Simulation summary

## Al3Sc(111)/O-terminated α-quartz SiO2(0001) coincidence interface with Ti substituted on Sc sites, one impurity atom per 0.87 nm², near-coincidence match of 3:4 surface cells, in-plane rotation 30°, misfit accommodated by straining SiO2 1.7% and 1.7%
r²SCAN results
remark: this method missed its lab check; an idealized interface, with no sites tried inside the SiO2; the partner has distorted; a lower structure may exist; the conductor would break within itself first; the fracture surfaces are metastable; the bare oxygen-rich face may have a lower form
solute-induced change in the work of separation per solute atom in the Rice-Wang model, solute on the Al3Sc side after fracture (negative = embrittling): 0.17 eV
ΔW_sep/A, solute on the Al3Sc fracture surface: 0.03 J m⁻²

## (0001) face of hexagonal-phase La2O3 after hydroxylation, with OH at an areal density of 10.0 nm⁻², surface O atom (bonded to H and 3 La; donating an H bond to O; 0.1 Å below the adsorbate-free surface's top heavy atom) beside the adsorbed product of the step O-H* + O-Hf(C5H5)(NMe2)2* → (O)2Hf(C5H5)(NMe2)* + HNMe2 (earlier: HfCp(NMe2)3 binds at O-H and loses NMe2 as HNMe2), adsorbed at a surface density of 0.83 × 10¹⁴ per cm²
r2SCAN on r2SCAN+rVV10 geometries results
remark: one of several forms of this termination; the surface is metastable, as it has a lower form; the product may have lower forms; a little less sure, as it converged slowly
atoms-in-molecules (AIM) charge on O with the core vacancy present and its charge counted: -0.87 e

## bixbyite diindium trioxide (space group Ia-3, No. 206), (V_In–Zn_In) defect complex, In sites with 6 O ligands, mean bond length 2.18 Å, and 6 O ligands, mean bond length 2.19 Å, net spin moment 3 μB when the charge is +1 and 2 μB when it is 0
DD-r2SCAN + one-dimensional multiphonon theory with HSE06 coupling results
remark: the same atoms are lower as another defect; the spin is unsure; the carrier changes its orbital on the way; the host also self-traps holes; from an extrapolated curve; near or past the s-wave limit, so it only shows fast capture; such values missed their lab check badly, and real capture can be far faster
direct multiphonon-emission cross section for valence-band hole capture at room temperature, q = 0: 7.7e-15 cm²

## monoclinic hafnium(IV) oxide, (O_i–Ti_Hf) defect complex, charge +1, spin 1/2, about C1 symmetry, nucleus: Hf with 8 O at 2.04 to 2.75 Å, 2.75 Å from the atom with the most spin
HSE06 results
Voronoi spin population of the atom: -0.004 electrons
local p-channel spin population (PAW-sphere projection): 0.001 electrons
d contribution to the site's PAW-sphere spin magnetisation: -0.005 electrons

## gas-phase ligand exchange Mo((CH3)3CN)2(N(CH3)2)2 + SiH2Cl2 → Mo((CH3)3CN)2(N(CH3)2)Cl + SiH2ClN(CH3)2
ωB97X-D3(BJ) results
entropy of activation at 298 K and 1 bar (singlet pathway, from separated reactants): -238.2 J/(mol K)
ΔZPE‡ (singlet, relative to separated reactants): 12.9 kJ mol⁻¹

## initially clean Rh(100) after adsorption of 13.9 Cl atoms per nm², reaction Cl(g) → Cl(surface), 1.15 nm^2 surface supercell
RPBE//r2SCAN+rVV10 results
remark: r2SCAN+rVV10 missed its lab check; a rebuilt layer, which a real surface needn't reach; r2SCAN+rVV10's magnetism here may be an artefact
mean ΔE_rxn from zero up to this coverage: -2.23 eV

## ordered Ga0.75Al0.25P (space group P-43m, No. 215), Gd_Al, atomically ordered alloy
DD-RSH-CAM results
only stable charge state q: 0.00 e

## tetragonal (P42/nmc) HfO2 with N on 1.56% of the anion sites and H on 1.56% of the anion sites, stress-free, Hf32O62NH cell
r²SCAN results
remark: the same calculation in r2SCAN+rVV10 missed its lab check
total energy relative to the ferroelectric orthorhombic phase (Pca21): 80.3 meV per formula unit

## Zr at the (11-21)[1-100] symmetric tilt grain boundary of hcp Ru, solute concentration at the boundary of 1 atom/0.84 nm²
r²SCAN results
remark: only its sign was checked against measurements; the host has moments that may be an artifact
ΔW_sep per solute atom (Rice-Wang), as-cleaved solute site, negative for embrittlement: -0.93 eV
W_sep(segregated) − W_sep(clean), as-cleaved solute position: -0.18 J m⁻²

## OH adsorbed on Ir(111) with a precoverage of 2.9 CH2CHCH2 nm⁻², cell cross-section 1.03 nm^2
rev-vdW-DF2 results
adsorbate net charge from Bader charge analysis: -0.47 e
work-function difference between the surface with and without the adsorbate: 0.14 eV
harmonic ν_max of the adsorbate: 3654 cm^-1

## interstitial O near the interface of amorphous HfO2 on amorphous InGaZnO4, 5.9 Å into the amorphous InGaZnO4 from interface 2, bonded to 1 In + 1 O + 1 Zn at charge 0, bonded to 1 Ga + 1 In + 1 Zn at charge -2
HSE06 results
remark: one site in one model; its depth differs with its charge; this method missed its lab check
A_iso(17O) of the atom with the highest spin population, q = -1: -103.6 MHz

## ZnF2(110), reaction Zn(THF)* + 2 F* → Zn vacancy + ZnF2(THF)(g) at a top Zn atom (originally bonded to 5 F), 1.65 nm² cell
ωB97M-V//r2SCAN+rVV10 results
remark: not checked against measurements
energy required for desorption of the etch product: 4.48 eV